Simulation summary

Formula, System, Theory, Remark, Estimated outward kinetic energy of the ejected MoCl after a recoil of 9.604 eV [eV], Estimated outward kinetic energy of the ejected MoCl after a recoil of 12.27 eV [eV]
Cl/Mo(110) at a coverage of 3.6 atoms/nm², "recoil ejection of MoCl from the surface, kick along the outward normal to the group MoCl as a whole with ligands that it shared with its neighbours, which has 10 Mo-Mo and 2 Cl-Mo bonds to the surface and whose Mo lies 1.92 Å below the highest atom, 0.84 nm² cell at 0 K", r2SCAN molecular dynamics, not checked against measurements, 0.45, 3.21